DFT results

Crystal; Symmetry; Case; Functional; Remark; Result; observed
CaY2Po3; P-3m1; -; PBEsol; -; V/N 31.4 Å^3/atom; -
PbZnGeSe4; I222; -; r²SCAN; -; calculated bandgap energy 1.99 eV; -
Sr2GaO3Cl; P4/nmm; -; r²SCAN; -; net magnetic moment μ 0.00 μB per atom; -
ordered PdGa0.5Al0.5; Fm-3m; wavelength: 633, thickness: 10; PBEsol, from the optical spectrum; -; intraband plasma energy ħω_p 7.89 eV; -
PtSeS; C2/m; -; r²SCAN+rVV10; -; net magnetic moment μ 0.00 μB per atom; -
PtSiS; Pca21; -; G0W0 from r²SCAN; -; r2SCAN-based G0W0 direct–fundamental gap difference 0.50 eV; -
CsCuSeO3; P21/m; -; HSE06; -; calculated smallest valence-to-conduction band separation at the same k-point 4.24 eV; -
K2HgSiS4; I-4; -; PBE; -; V/N 27.4 Å^3/atom; -
Na3LuF6; Ia-3; -; r²SCAN; -; "electronic contribution to the dielectric constant 1.88; minimum optical phonon frequency at q = 0 59 1/cm; maximum zone-center phonon frequency with LO-TO splitting 484 1/cm"; -
TlI-type SnS; -; -; r²SCAN; -; "m*_DOS,e 0.39 m₀; minimum directional electron effective mass 0.08 m₀; heaviest principal electron mass 1.00 m₀; vertical energy gap from the conduction band edge to the next band up 3.35 eV; hole DOS mass 0.28 m₀; minimum eigenvalue of the hole effective-mass tensor 0.06 m₀"; SnS (orthorhombic, Pnma): electron mass = 0.45 m_e (density-of-states), hole mass = 0.95 m_e (density-of-states)
CsI2Br; Pnma; -; r²SCAN; -; electronic contribution to the dielectric constant 4.10; -
LiZn4P3; R3m; -; r²SCAN+rVV10; -; static relative permittivity 28.6; -
SrN2; I4/mmm; -; r²SCAN; -; "TD-DFT optical penetration depth δ_p at λ = 30.4 nm 16.0 nm; TD-DFT optical penetration depth δ_p at λ = 58.4 nm 12.9 nm; TDDFT reflectance at 30.4 nm 2.16 %; TDDFT reflectance at 58.4 nm 3.3 %"; -
LiGe; P2/m; -; r²SCAN; -; "density ρ 4.25 g cm⁻³; energy relative to the most stable decomposition products 51 meV/atom; cohesive energy 2.98 eV per atom; DOS at the Fermi level 0.23 per eV per atom"; LiGe (I41/a): density = 3.75 g/cm³
Th2IrN2; I4/mmm; -; phonons alone in PBEsol, at 300 K; -; electron mean free path at 300 K 13.9 nm; -
TlNbOBr4; C2; -; r²SCAN+rVV10; or more; heaviest principal electron mass 50 m₀; -
RbInSi2S6; I4/mcm; gap: HSE06, wavelength: 589, thickness: 500; r²SCAN+rVV10 with independent particles and HSE06's gap; -; "polarization anisotropy of the absorption onset 0.14 eV; absorption coefficient at 589 nm 0.00 per μm; maximum theoretical power conversion efficiency (PCE) of a solar absorber layer 500 nm thick 0.0 %; ion-clamped dielectric constant within the independent-particle approximation (IPA) 4.05; Abbe number (ν_d) 23.4"; -
BeP2O4F4; C2; -; r²SCAN; -; "density ρ 2.35 g cm⁻³; energy relative to the most stable decomposition products -36 meV/atom; cohesive energy 5.07 eV per atom"; -
TlBaI3; Pnma; -; r²SCAN+rVV10; -; V/N 42.9 Å^3/atom; -
LaNbO4; P21; -; r²SCAN; -; net magnetic moment μ 0.00 μB per atom; -
ordered Ag2I0.5Br2Cl0.5; Cm; -; PET-MAD, harmonic (on a structure that the potential relaxed and DFT didn't); -; "frequency of the softest zone-centre optic mode with a machine-learning interatomic potential (negative when imaginary) 13 1/cm; MLIP highest zone-center phonon frequency without the non-analytical correction 287 1/cm; minimum phonon frequency over cell-doubling q-points with a machine-learned interatomic potential (negative values denote imaginary frequencies) 9 1/cm; MLIP minimum phonon frequency ω_min (negative if imaginary, otherwise 0) 0 1/cm; upper limit of the phonon spectrum predicted by an ML potential 287 1/cm; average phonon frequency from a machine-learning interatomic potential 78 1/cm"; -
BaSbO2Cl; Cmcm; -; HSE06+D3; -; E_f -2.28 eV per atom; -
YNiSi3; Cmmm; -; r²SCAN+rVV10, for the best-conducting or the mean polarisation; -; lowest plasmon resonance energy (max-conductivity or avg. polarization) 17.42 eV; -
Th2PaPt4; P1; -; r²SCAN; -; "density ρ 15.85 g cm⁻³; cohesive energy 7.06 eV per atom; DOS at the Fermi level 0.734 per eV per atom"; -
In10Pb3Te3; P4/mmm; -; r²SCAN+rVV10; -; E_f -0.13 eV per atom; -
KNiAs; P4/nmm; -; r²SCAN+rVV10; -; "current spin polarization (I_maj − I_min)/(I_maj + I_min) 0.0 %; rms group velocity of electrons at the Fermi energy 4.10 10⁵ m/s; minimum directional plasma frequency 1.63 eV; bulk resistivity times mean free path, ρ_0λ 13.6 10⁻¹⁶ Ω m²; ρλ along the best axis 10.0 10⁻¹⁶ Ω m²; worst-axis ρλ product 49.4 10⁻¹⁶ Ω m²"; -
Pb3Ti3O6(BO3)2; P31m; -; r²SCAN; -; "density ρ 6.40 g cm⁻³; energy relative to the most stable decomposition products 51 meV/atom; cohesive energy 5.97 eV per atom"; -
ScRh3H5; P-42m; -; r²SCAN; -; "density ρ 7.76 g cm⁻³; energy relative to the most stable decomposition products 90 meV/atom; cohesive energy 3.88 eV per atom; DOS at the Fermi level 0.46 per eV per atom"; -
Na3YBi2; P-3m1; -; r²SCAN; -; E_f -0.64 eV per atom; -
Sr2GeTe; Cmcm; -; r²SCAN; -; "minimum directional plasma frequency 0.22 eV; largest principal plasma frequency 2.69 eV; rms group velocity of electrons at the Fermi energy 6.66 10⁵ m/s; bulk resistivity times mean free path, ρ_0λ 98.2 10⁻¹⁶ Ω m²; ρλ along the best axis 50.7 10⁻¹⁶ Ω m²; current spin polarization (I_maj − I_min)/(I_maj + I_min) 0.0 %"; -
double perovskite Sr2DyNbO6; -; -; r²SCAN; -; E_f -3.40 eV per atom; -
BaIrB; P4/nmm; -; r²SCAN+rVV10; -; V/N 25.0 Å^3/atom; -